compound  space group  case  theory  density of states within about 0.4 eV of the Fermi level [states/eV per atom]  highest zone-centre vibration of the computed cell [cm⁻¹]  largest spin moment on one atom [μB]  energy relative to the unstrained cell [meV/atom]  mean in-plane stress, positive in tension [GPa]
VAu5 intermetallic  P2/m  +1.5% equibiaxial strain in (001)  DFT (r2SCAN)  0.467  186.5  2.668  2.318  1.443